{"compound": "ZrTe2", "space_group": "P-3m1, #164", "system": "Te_{i}^{0} center, 27-atom simulation cell", "method": "r²SCAN", "electronic density of states near the Fermi level (within about 0.4 eV) [states/eV per atom]": 0.421}
{"compound": "ReSTe (0 0 1) surface", "space_group": "F-43m, #216", "system": "thickness t = 5.1 Å", "method": "GGA-PBE", "electron work function [eV]": 4.74}